First-principles data

With r2SCAN+rVV10, we obtain for one Cl2 molecule in vitreous Si$_{4}$O$_{5}$N$_{2}$ (diffusion-path bottleneck for a single cell, surrounding ring of 8 Si, 4 N and 4 O, nearest atom of the undisturbed glass 1.91 Å from the centre, closest gas–glass pair Cl–O at 2.50 Å, evaluated at the transition state) (remark: a learned potential made the glass; for the intact gas, which may also react with the glass) a net AIM charge on the molecule of 0.00 e, an internuclear distance of the molecule's bond of 1.971 Å, a displacement of the most displaced atom of the amorphous host of 0.69 Å and an E$_{strain}$ (glass) of 2.11 eV.